Relaxed structures from a DFT study of the reaction O-SiMe2(NMe2)* + O3 → O-SiMe(NMe2)(OOOMe)* (oxidant's insertion; following O-H* + SiMe2(NMe2)2 → O-SiMe2(NMe2)* + HNMe2; the grafted Si is bonded to one O of the surface) on α-cristobalite SiO2(101) with 4.9 single silanols per nm²

They can include metastable forms and reference structures, such as a clean host or a free molecule. Learned potentials proposed many of the starting structures, and made any amorphous part.

A slab (C4H27NO67Si33), relaxed in r2SCAN+rVV10 with the first 40 atoms held:
132
Lattice="12.8567 0 0 -2.0524 12.6918 0 0 0 27.5" pbc="T T F"
H 7.08 2.814 6
H 3.353 5.987 6
H -0.375 9.16 6
H 8.755 12.333 6
H 1.73 0.184 6.474
H 10.859 3.357 6.474
H 7.132 6.53 6.474
H 3.405 9.703 6.474
O 5.86 1.102 7.332
O 2.133 4.275 7.332
O 11.262 7.448 7.332
O 7.535 10.621 7.332
Si 6.589 2.542 7.355
Si 2.862 5.715 7.355
Si -0.866 8.888 7.355
Si 8.264 12.061 7.355
Si 2.254 0.295 7.843
O 9.267 0.518 7.773
Si 11.383 3.467 7.843
O 5.539 3.691 7.773
Si 7.656 6.64 7.843
O 1.812 6.864 7.773
Si 3.929 9.813 7.843
O 10.941 10.037 7.773
O 0 2.816 7.898
O 9.129 5.989 7.898
O 5.402 9.162 7.898
O 1.675 12.335 7.898
Si 5.232 0.017 8.345
O 2.383 1.84 8.29
Si 1.505 3.19 8.345
O 11.512 5.013 8.29
Si 10.634 6.363 8.345
O 7.785 8.186 8.29
Si 6.907 9.536 8.345
O 4.058 11.358 8.29
O 7.806 2.577 8.414
O 4.078 5.75 8.414
O 0.351 8.923 8.414
O 9.481 12.096 8.414
Si 9.108 1.722 8.844
O 10.408 2.679 8.863
Si 5.378 4.891 8.854
O 6.679 5.848 8.863
Si 1.649 8.064 8.852
O 2.953 9.019 8.865
Si 10.78 11.238 8.852
O -0.775 12.193 8.864
O 5.257 0.648 9.83
O 1.527 3.833 9.824
O 10.652 7.014 9.821
O 6.903 10.167 9.832
O 8.935 1.138 10.337
O 5.2 4.299 10.347
O 1.44 7.486 10.345
O 10.585 10.663 10.35
O 9.175 5.381 11.241
Si 4.591 0.406 11.275
O 0.08 2.178 11.253
Si 0.864 3.595 11.27
Si 9.98 6.785 11.264
O 5.475 8.538 11.317
Si 6.254 9.955 11.294
O 1.746 11.684 11.252
O 3.574 1.618 11.605
O -0.155 4.801 11.606
O 8.979 8.002 11.608
O 5.252 11.176 11.632
Si 9.417 1.388 11.858
Si 5.676 4.52 11.881
Si 1.937 7.683 11.874
Si 11.076 10.874 11.88
O 10.875 0.755 12.138
O 7.149 3.91 12.141
O 3.401 7.048 12.08
O -0.314 10.249 12.111
O 9.554 2.957 12.204
O 5.791 6.088 12.233
O -1.653 12.441 12.248
O 2.067 9.249 12.251
O 5.739 0.421 12.415
Si 12.425 1.126 12.379
O 2.028 3.612 12.394
Si 8.691 4.314 12.367
O 11.144 6.789 12.388
Si 4.932 7.447 12.395
O 7.44 9.996 12.395
Si 1.231 10.622 12.369
Si 3.349 2.746 12.747
Si -0.393 5.928 12.747
O 8.343 0.654 12.812
O 4.626 3.735 12.832
O 0.884 6.915 12.836
Si 8.749 9.122 12.757
O 10.026 10.112 12.847
Si 5.049 12.308 12.774
O 8.927 4.958 13.845
O 1.437 11.283 13.847
O -0.218 1.779 13.857
O 5.04 8.033 13.899
H 0.687 1.749 14.197
O 2.995 2.036 14.17
H 9.841 4.946 14.163
O -0.764 5.222 14.167
H 5.919 8.216 14.248
O 8.403 8.423 14.184
H 2.298 11.126 14.248
O 4.876 11.627 14.217
H 3.427 1.201 14.376
H -0.304 4.41 14.404
H 8.779 7.557 14.372
H 8.386 12.109 14.412
H 9.661 1.705 14.959
C 8.082 11.857 15.435
H 7.891 10.787 15.487
Si 5.316 11.888 15.806
N 6.905 12.616 15.814
H 5.993 1.254 15.887
C 9.204 1.343 15.887
H 8.285 1.896 16.075
H 8.911 12.092 16.108
H 6.208 9.628 16.304
H 4.451 9.65 16.267
C 6.117 0.364 16.51
C 5.331 10.214 16.586
H 3.095 12.551 16.558
H 9.907 1.561 16.703
H 6.381 0.679 17.52
H 5.325 10.295 17.673
O 6.981 12.236 18.176
O 9.228 0.692 18.751
O 8.168 1.344 19.086

A slab (C4H27NO67Si33), relaxed in r2SCAN+rVV10 with the first 40 atoms held:
132
Lattice="12.8567 0 0 -2.0524 12.6918 0 0 0 27.5" pbc="T T F"
H 7.08 2.814 6
H 3.353 5.987 6
H -0.375 9.16 6
H 8.755 12.333 6
H 1.73 0.184 6.474
H 10.859 3.357 6.474
H 7.132 6.53 6.474
H 3.405 9.703 6.474
O 5.86 1.102 7.332
O 2.133 4.275 7.332
O 11.262 7.448 7.332
O 7.535 10.621 7.332
Si 6.589 2.542 7.355
Si 2.862 5.715 7.355
Si -0.866 8.888 7.355
Si 8.264 12.061 7.355
Si 2.254 0.295 7.843
O 9.267 0.518 7.773
Si 11.383 3.467 7.843
O 5.539 3.691 7.773
Si 7.656 6.64 7.843
O 1.812 6.864 7.773
Si 3.929 9.813 7.843
O 10.941 10.037 7.773
O 0 2.816 7.898
O 9.129 5.989 7.898
O 5.402 9.162 7.898
O 1.675 12.335 7.898
Si 5.232 0.017 8.345
O 2.383 1.84 8.29
Si 1.505 3.19 8.345
O 11.512 5.013 8.29
Si 10.634 6.363 8.345
O 7.785 8.186 8.29
Si 6.907 9.536 8.345
O 4.058 11.358 8.29
O 7.806 2.577 8.414
O 4.078 5.75 8.414
O 0.351 8.923 8.414
O 9.481 12.096 8.414
Si 9.107 1.722 8.847
O 10.408 2.678 8.863
Si 5.376 4.888 8.855
O 6.678 5.846 8.864
Si 1.651 8.069 8.862
O 2.957 9.018 8.862
Si 10.776 11.238 8.851
O -0.775 12.19 8.865
O 5.281 0.65 9.823
O 1.527 3.828 9.826
O 10.67 7.004 9.821
O 6.899 10.161 9.835
O 8.933 1.15 10.346
O 5.182 4.286 10.343
O 10.536 10.671 10.343
O 1.462 7.553 10.385
Si 4.592 0.379 11.25
O 0.072 2.163 11.243
O 9.162 5.364 11.213
O 1.774 11.646 11.207
Si 0.864 3.577 11.27
Si 9.979 6.762 11.251
O 5.48 8.519 11.319
Si 6.261 9.937 11.299
O 3.55 1.58 11.543
O -0.144 4.789 11.613
O 8.976 7.983 11.572
O 5.263 11.157 11.655
Si 9.407 1.394 11.873
Si 5.643 4.486 11.884
Si 1.914 7.743 11.934
Si 11.053 10.862 11.865
O -0.331 10.238 12.019
O 7.129 3.904 12.133
O 10.863 0.761 12.154
O 9.537 2.963 12.231
O 5.733 6.053 12.243
O 3.381 7.121 12.171
O -1.677 12.425 12.26
O 5.736 0.423 12.395
Si 12.416 1.119 12.38
O 2.027 3.57 12.395
Si 8.669 4.318 12.355
O 11.125 6.756 12.391
Si 4.939 7.448 12.418
O 2.014 9.292 12.396
O 7.449 9.967 12.398
Si 1.181 10.682 12.382
Si 3.336 2.671 12.722
Si 8.756 9.082 12.741
O 8.334 0.652 12.822
O 4.61 3.666 12.829
Si -0.399 5.912 12.754
O 10.029 10.077 12.846
Si 5.04 12.31 12.767
O 0.855 6.926 12.851
O -0.209 1.793 13.848
O 8.891 5.01 13.816
O 1.248 11.518 13.763
O 5.158 8.031 13.914
H 3.133 0.898 14.047
O 3.017 1.862 14.103
O 8.426 8.332 14.148
H 0.699 1.759 14.18
H 9.794 4.964 14.162
O -0.753 5.19 14.17
H 8.721 7.419 14.248
H 6.067 8.159 14.215
O 4.868 11.641 14.221
H -0.374 4.32 14.335
H 1.909 11.341 14.523
H 8.008 12.326 14.944
H 7.167 10.743 15.047
H 3.636 9.354 15.088
H 5.206 1.514 15.247
H 6.948 1.684 15.471
H 8.879 10.872 15.532
C 7.92 11.389 15.497
H 1.959 9.208 15.639
Si 4.265 12.039 15.685
C 6.058 1.164 15.834
C 2.931 9.66 15.86
N 2.794 11.127 15.875
H 0.885 11.114 16.748
H 3.28 9.282 16.825
H 5.906 1.461 16.873
O 5.271 11.449 16.872
C 1.864 11.567 16.922
O 7.601 11.639 16.868
O 6.442 12.396 16.937
H 1.746 12.651 16.893
H 2.207 11.276 17.921

A slab (C4H27NO67Si33), relaxed in r2SCAN+rVV10 with the first 40 atoms held:
132
Lattice="12.8567 0 0 -2.0524 12.6918 0 0 0 27.5" pbc="T T F"
H 7.08 2.814 6
H 3.353 5.987 6
H -0.375 9.16 6
H 8.755 12.333 6
H 1.73 0.184 6.474
H 10.859 3.357 6.474
H 7.132 6.53 6.474
H 3.405 9.703 6.474
O 5.86 1.102 7.332
O 2.133 4.275 7.332
O 11.262 7.448 7.332
O 7.535 10.621 7.332
Si 6.589 2.542 7.355
Si 2.862 5.715 7.355
Si -0.866 8.888 7.355
Si 8.264 12.061 7.355
Si 2.254 0.295 7.843
O 9.267 0.518 7.773
Si 11.383 3.467 7.843
O 5.539 3.691 7.773
Si 7.656 6.64 7.843
O 1.812 6.864 7.773
Si 3.929 9.813 7.843
O 10.941 10.037 7.773
O 0 2.816 7.898
O 9.129 5.989 7.898
O 5.402 9.162 7.898
O 1.675 12.335 7.898
Si 5.232 0.017 8.345
O 2.383 1.84 8.29
Si 1.505 3.19 8.345
O 11.512 5.013 8.29
Si 10.634 6.363 8.345
O 7.785 8.186 8.29
Si 6.907 9.536 8.345
O 4.058 11.358 8.29
O 7.806 2.577 8.414
O 4.078 5.75 8.414
O 0.351 8.923 8.414
O 9.481 12.096 8.414
Si 9.107 1.721 8.848
Si 10.776 11.238 8.85
O 10.408 2.677 8.863
Si 5.377 4.889 8.854
O 6.678 5.846 8.864
Si 1.651 8.068 8.861
O 2.956 9.019 8.863
O -0.774 12.189 8.865
O 5.282 0.65 9.824
O 1.531 3.825 9.827
O 10.659 7.006 9.823
O 6.907 10.163 9.831
O 8.928 1.148 10.347
O 5.184 4.286 10.342
O 10.531 10.672 10.342
O 1.465 7.548 10.383
O 0.072 2.16 11.239
O 9.168 5.361 11.222
O 1.769 11.649 11.198
Si 4.595 0.38 11.252
Si 0.867 3.572 11.27
Si 9.977 6.764 11.258
O 5.48 8.523 11.311
Si 6.261 9.942 11.291
O 3.557 1.581 11.555
O -0.139 4.787 11.612
O 8.972 7.979 11.597
O 5.258 11.163 11.624
Si 9.401 1.384 11.876
Si 5.647 4.492 11.881
Si 1.918 7.737 11.931
Si 11.047 10.863 11.863
O -0.336 10.236 12.01
O 10.861 0.756 12.146
O 7.13 3.906 12.136
O 9.532 2.953 12.234
O 5.739 6.06 12.236
O 3.387 7.123 12.177
O -1.676 12.425 12.259
O 5.731 0.407 12.405
Si 12.412 1.118 12.376
O 2.026 3.562 12.4
Si 8.671 4.313 12.361
O 11.133 6.758 12.39
Si 4.946 7.454 12.414
O 2.013 9.29 12.387
O 7.444 9.977 12.393
Si 1.176 10.674 12.359
Si 3.344 2.677 12.729
O 8.328 0.641 12.825
O 4.61 3.681 12.828
Si -0.395 5.91 12.752
Si 8.746 9.095 12.752
O 10.028 10.078 12.846
Si 5.039 12.291 12.763
O 0.861 6.923 12.852
O -0.213 1.799 13.841
O 8.896 4.996 13.826
O 1.241 11.505 13.752
O 5.173 8.039 13.909
H 3.164 0.916 14.068
O 3.045 1.878 14.121
H 0.693 1.762 14.175
H 9.803 4.964 14.159
O -0.748 5.186 14.168
H 6.085 8.201 14.183
O 8.394 8.365 14.164
O 4.874 11.578 14.192
H -0.379 4.309 14.322
H 8.718 7.468 14.296
H 1.912 11.303 14.463
H 3.549 9.251 15.066
H 5.389 1.397 15.373
H 7.113 1.522 15.712
H 1.877 9.187 15.683
Si 4.397 11.872 15.734
C 2.879 9.594 15.854
N 2.834 11.045 15.9
C 6.196 0.995 15.99
H 5.788 10.058 16.639
H 0.918 11.071 16.741
H 3.241 9.178 16.819
H 6.6 11.62 16.775
H 1.765 12.635 16.759
C 5.637 11.114 16.873
C 1.888 11.558 16.869
H 5.982 1.24 17.032
H 5.313 11.179 17.914
H 2.223 11.35 17.91
O 3.697 8.728 18.656
O 2.818 9.266 19.413
O 2.874 10.54 19.535

A slab (C4H27NO67Si33), relaxed in r2SCAN+rVV10 with the first 40 atoms held:
132
Lattice="12.8567 0 0 -2.0524 12.6918 0 0 0 27.5" pbc="T T F"
H 7.08 2.814 6
H 3.353 5.987 6
H -0.375 9.16 6
H 8.755 12.333 6
H 1.73 0.184 6.474
H 10.859 3.357 6.474
H 7.132 6.53 6.474
H 3.405 9.703 6.474
O 5.86 1.102 7.332
O 2.133 4.275 7.332
O 11.262 7.448 7.332
O 7.535 10.621 7.332
Si 6.589 2.542 7.355
Si 2.862 5.715 7.355
Si -0.866 8.888 7.355
Si 8.264 12.061 7.355
Si 2.254 0.295 7.843
O 9.267 0.518 7.773
Si 11.383 3.467 7.843
O 5.539 3.691 7.773
Si 7.656 6.64 7.843
O 1.812 6.864 7.773
Si 3.929 9.813 7.843
O 10.941 10.037 7.773
O 0 2.816 7.898
O 9.129 5.989 7.898
O 5.402 9.162 7.898
O 1.675 12.335 7.898
Si 5.232 0.017 8.345
O 2.383 1.84 8.29
Si 1.505 3.19 8.345
O 11.512 5.013 8.29
Si 10.634 6.363 8.345
O 7.785 8.186 8.29
Si 6.907 9.536 8.345
O 4.058 11.358 8.29
O 7.806 2.577 8.414
O 4.078 5.75 8.414
O 0.351 8.923 8.414
O 9.481 12.096 8.414
Si 9.107 1.721 8.848
Si 10.775 11.238 8.849
O 10.408 2.678 8.863
Si 5.376 4.888 8.854
O 6.679 5.845 8.865
Si 1.651 8.069 8.862
O 2.957 9.018 8.862
O -0.775 12.189 8.866
O 5.293 0.654 9.821
O 1.531 3.827 9.826
O 10.661 7.002 9.824
O 6.899 10.163 9.833
O 8.935 1.148 10.348
O 5.179 4.288 10.343
O 10.523 10.668 10.337
O 1.466 7.551 10.385
Si 4.603 0.371 11.246
O 0.068 2.159 11.23
O 9.166 5.356 11.221
O 1.786 11.638 11.177
Si 0.867 3.57 11.268
Si 9.977 6.759 11.259
O 5.491 8.508 11.316
Si 6.264 9.932 11.296
O 3.558 1.569 11.542
O -0.137 4.784 11.615
O 8.974 7.974 11.597
O 5.256 11.142 11.651
Si 9.401 1.383 11.878
Si 5.638 4.483 11.885
Si 1.915 7.747 11.935
Si 11.052 10.855 11.854
O -0.329 10.235 11.984
O 7.124 3.901 12.133
O 10.862 0.761 12.168
O 9.525 2.951 12.242
O 3.383 7.13 12.185
O 5.726 6.048 12.254
O -1.68 12.419 12.25
O 5.738 0.406 12.4
Si 12.421 1.116 12.371
O 2.026 3.549 12.397
Si 8.663 4.312 12.36
O 11.13 6.749 12.393
Si 4.943 7.45 12.422
O 2.009 9.296 12.395
O 7.454 9.97 12.389
Si 1.178 10.689 12.356
Si 3.34 2.657 12.722
O 8.338 0.622 12.825
O 4.607 3.66 12.83
Si -0.393 5.908 12.754
Si 8.756 9.089 12.756
O 10.043 10.067 12.844
Si 5.036 12.283 12.778
O 0.857 6.926 12.852
O 1.233 11.541 13.725
O -0.185 1.792 13.836
O 8.883 5 13.824
O 5.175 8.04 13.916
H 3.139 0.877 14.032
H 0.733 1.769 14.145
O 3.028 1.843 14.102
H 9.788 4.962 14.163
O -0.736 5.181 14.173
H 6.088 8.217 14.177
O 8.411 8.342 14.163
O 4.866 11.599 14.221
H -0.384 4.294 14.308
H 8.691 7.424 14.25
H 1.902 11.352 14.496
O 7.946 11.329 14.905
H 3.518 9.283 15.041
O 8.477 12.473 14.971
H 5.31 1.435 15.338
O 9.812 0.728 15.412
H 1.815 9.207 15.518
H 7.033 1.542 15.705
Si 4.292 11.9 15.728
C 2.794 9.619 15.782
N 2.722 11.089 15.799
C 6.104 1.029 15.969
H 0.799 11.115 16.64
H 5.725 10.133 16.676
H 3.081 9.217 16.761
C 1.783 11.555 16.824
H 1.683 12.64 16.781
H 5.875 1.281 17.006
C 5.433 11.142 16.975
H 6.342 11.735 17.08
H 2.097 11.269 17.836
H 4.953 11.08 17.956

A slab (C4H27NO67Si33), relaxed in r2SCAN+rVV10 with the first 40 atoms held:
132
Lattice="12.8567 0 0 -2.0524 12.6918 0 0 0 27.5" pbc="T T F"
H 7.08 2.814 6
H 3.353 5.987 6
H -0.375 9.16 6
H 8.755 12.333 6
H 1.73 0.184 6.474
H 10.859 3.357 6.474
H 7.132 6.53 6.474
H 3.405 9.703 6.474
O 5.86 1.102 7.332
O 2.133 4.275 7.332
O 11.262 7.448 7.332
O 7.535 10.621 7.332
Si 6.589 2.542 7.355
Si 2.862 5.715 7.355
Si -0.866 8.888 7.355
Si 8.264 12.061 7.355
Si 2.254 0.295 7.843
O 9.267 0.518 7.773
Si 11.383 3.467 7.843
O 5.539 3.691 7.773
Si 7.656 6.64 7.843
O 1.812 6.864 7.773
Si 3.929 9.813 7.843
O 10.941 10.037 7.773
O 0 2.816 7.898
O 9.129 5.989 7.898
O 5.402 9.162 7.898
O 1.675 12.335 7.898
Si 5.232 0.017 8.345
O 2.383 1.84 8.29
Si 1.505 3.19 8.345
O 11.512 5.013 8.29
Si 10.634 6.363 8.345
O 7.785 8.186 8.29
Si 6.907 9.536 8.345
O 4.058 11.358 8.29
O 7.806 2.577 8.414
O 4.078 5.75 8.414
O 0.351 8.923 8.414
O 9.481 12.096 8.414
Si 9.108 1.722 8.844
O 10.407 2.679 8.862
Si 5.378 4.891 8.853
O 6.679 5.848 8.863
Si 1.649 8.064 8.852
O 2.952 9.019 8.864
Si 10.78 11.237 8.852
O -0.775 12.194 8.864
O 5.254 0.649 9.83
O 1.525 3.832 9.824
O 10.652 7.014 9.82
O 6.902 10.168 9.831
O 8.938 1.137 10.336
O 5.2 4.3 10.346
O 1.444 7.483 10.344
O 10.586 10.662 10.35
O 9.173 5.386 11.243
Si 4.586 0.411 11.276
O 0.075 2.183 11.258
Si 0.861 3.599 11.271
Si 9.979 6.789 11.264
O 5.472 8.543 11.318
Si 6.253 9.959 11.293
O 1.739 11.692 11.255
O 3.573 1.626 11.605
O -0.154 4.807 11.606
O 8.979 8.007 11.606
O 5.251 11.181 11.628
Si 9.416 1.391 11.859
Si 5.677 4.524 11.88
Si 1.939 7.686 11.873
Si 11.075 10.876 11.88
O 10.873 0.757 12.146
O 7.149 3.911 12.14
O 3.402 7.052 12.087
O -0.316 10.25 12.114
O 9.555 2.961 12.2
O 5.794 6.092 12.228
O 2.069 9.253 12.241
O -1.654 12.444 12.243
O 5.736 0.426 12.414
Si 12.424 1.127 12.382
O 2.025 3.617 12.395
Si 8.691 4.316 12.366
O 11.142 6.793 12.388
Si 4.935 7.451 12.397
O 7.438 10.001 12.395
Si 1.23 10.624 12.369
Si 3.349 2.755 12.748
Si -0.393 5.935 12.747
O 8.338 0.661 12.81
O 4.626 3.742 12.832
O 0.883 6.922 12.836
Si 8.747 9.127 12.756
O 10.025 10.116 12.847
Si 5.046 12.312 12.77
O 8.926 4.957 13.845
O -0.215 1.774 13.862
O 5.051 8.035 13.902
O 1.44 11.275 13.85
H 0.691 1.744 14.2
O 2.993 2.05 14.173
H 9.839 4.943 14.166
O -0.762 5.229 14.168
H 5.933 8.215 14.244
O 8.399 8.426 14.182
H 2.304 11.117 14.246
O 4.875 11.63 14.213
H 3.458 1.24 14.405
H -0.29 4.428 14.415
H 8.78 7.563 14.373
H 8.394 12.077 14.472
H 9.731 1.686 14.927
C 8.048 11.853 15.489
H 7.822 10.79 15.55
H 6.003 1.358 15.733
C 9.219 1.375 15.845
Si 5.277 11.962 15.799
N 6.883 12.654 15.813
H 8.309 1.961 15.966
H 8.861 12.075 16.185
H 5.104 0.018 16.449
C 6.086 0.5 16.406
H 6.078 9.688 16.373
H 4.325 9.785 16.365
C 5.233 10.322 16.649
H 9.889 1.608 16.684
H 6.325 0.864 17.406
H 5.248 10.442 17.732
O 6.852 12.381 18.196
O 9.132 0.851 18.73
O 8.092 1.565 18.997

A slab (C4H27NO67Si33), relaxed in r2SCAN+rVV10 with the first 40 atoms held:
132
Lattice="12.8567 0 0 -2.0524 12.6918 0 0 0 27.5" pbc="T T F"
H 7.08 2.814 6
H 3.353 5.987 6
H -0.375 9.16 6
H 8.755 12.333 6
H 1.73 0.184 6.474
H 10.859 3.357 6.474
H 7.132 6.53 6.474
H 3.405 9.703 6.474
O 5.86 1.102 7.332
O 2.133 4.275 7.332
O 11.262 7.448 7.332
O 7.535 10.621 7.332
Si 6.589 2.542 7.355
Si 2.862 5.715 7.355
Si -0.866 8.888 7.355
Si 8.264 12.061 7.355
Si 2.254 0.294 7.843
O 9.266 0.518 7.774
Si 11.383 3.467 7.843
O 5.539 3.691 7.774
Si 7.656 6.64 7.843
O 1.812 6.864 7.774
Si 3.929 9.813 7.843
O 10.942 10.037 7.774
O 0 2.816 7.898
O 9.129 5.989 7.898
O 5.402 9.162 7.898
O 1.675 12.335 7.898
Si 5.232 0.017 8.345
O 2.383 1.84 8.29
Si 1.505 3.19 8.345
O 11.512 5.013 8.29
Si 10.634 6.363 8.345
O 7.785 8.186 8.29
Si 6.907 9.536 8.345
O 4.058 11.358 8.29
O 7.806 2.577 8.414
O 4.078 5.75 8.414
O 0.351 8.923 8.414
O 9.48 12.096 8.414
Si 9.107 1.721 8.849
Si 10.775 11.236 8.849
O 10.408 2.678 8.863
Si 5.377 4.888 8.855
O 6.678 5.847 8.865
Si 1.652 8.07 8.861
O 2.957 9.018 8.862
O -0.776 12.19 8.865
O 5.285 0.654 9.821
O 1.515 3.825 9.832
O 10.656 7.011 9.82
O 6.909 10.164 9.831
O 8.936 1.149 10.347
O 5.186 4.287 10.344
O 10.534 10.649 10.332
O 1.469 7.553 10.385
Si 4.588 0.382 11.244
O 9.169 5.361 11.219
O 1.757 11.656 11.182
O 0.058 2.176 11.263
Si 0.862 3.582 11.284
Si 9.968 6.77 11.252
O 5.488 8.522 11.315
Si 6.26 9.945 11.289
O 3.554 1.589 11.539
O -0.131 4.804 11.646
O 8.958 7.979 11.593
O 5.252 11.162 11.616
Si 9.4 1.384 11.88
Si 5.647 4.491 11.885
Si 1.925 7.76 11.93
Si 11.054 10.849 11.85
O -0.33 10.225 12.009
O 7.131 3.909 12.144
O 10.857 0.752 12.162
O 9.534 2.955 12.236
O 5.734 6.058 12.242
O 3.388 7.134 12.184
O -1.673 12.417 12.215
O 5.722 0.407 12.399
Si 12.413 1.102 12.376
O 2.03 3.566 12.406
Si 8.673 4.314 12.359
O 11.124 6.772 12.384
Si 4.949 7.456 12.419
O 2.028 9.312 12.38
O 7.443 9.987 12.392
Si 1.177 10.693 12.363
Si 3.344 2.672 12.724
Si 8.744 9.1 12.747
O 8.317 0.642 12.814
O 4.612 3.675 12.831
Si -0.395 5.949 12.761
O 10.032 10.074 12.839
Si 5.03 12.292 12.753
O 0.864 6.955 12.856
O 1.246 11.532 13.74
O 8.906 5.003 13.823
O -0.199 1.727 13.861
O 5.183 8.039 13.915
H 3.158 0.893 14.042
O 3.044 1.858 14.107
H 9.826 5.016 14.123
H 0.718 1.73 14.169
O -0.783 5.286 14.2
H 6.097 8.218 14.172
O 8.391 8.371 14.161
O 4.872 11.578 14.184
H 8.709 7.469 14.283
H 1.921 11.348 14.498
H -0.239 4.584 14.567
H 3.536 9.274 15.074
H 5.37 1.434 15.322
O 9.936 1.74 15.32
O 10.547 2.838 15.428
H 7.102 1.53 15.64
H 1.838 9.223 15.573
Si 4.34 11.894 15.702
C 2.825 9.627 15.821
N 2.77 11.097 15.821
C 6.176 1.027 15.937
O 11.506 2.894 16.252
H 5.746 10.097 16.632
H 0.852 11.162 16.671
H 3.118 9.233 16.801
C 1.843 11.589 16.846
H 6.519 11.671 16.813
H 1.758 12.674 16.791
C 5.563 11.146 16.876
H 5.977 1.293 16.977
H 5.219 11.198 17.911
H 2.158 11.31 17.86
